First-principles data

HSE12 gives HfZrV₂Ge₂ (P4mm) a D(E) averaged from about 0.4 eV below to about 0.4 eV above EF of 0.297 states/eV per atom and an enthalpy of mixing ΔH_mix from the P4/nmm end members HfVGe and ZrVGe of -0.006 meV atom⁻¹.
BLYP predicts that Pb₄Bi₂O (I4/mmm) has a D(E) averaged from about 0.2 eV below to about 0.2 eV above EF of 0.260 states/eV per atom.